## an SnS-type monolayer of GeSe, at +4% strain along the zigzag axis with the other axis held, relaxed from a polar start
r2SCAN meta-GGA results
remark: not checked against measurements
lattice parameter (armchair): 4.753 angstrom
lattice parameter in the zigzag direction: 3.903 angstrom
vertical centre-to-centre distance between the highest and lowest atoms: 2.59 angstrom
metal off-centring along the armchair axis: 0.671 angstrom
in-plane component of the 2D polarization: 474 pC/m
effective charge per metal atom averaged over the polar displacement: 4.1 e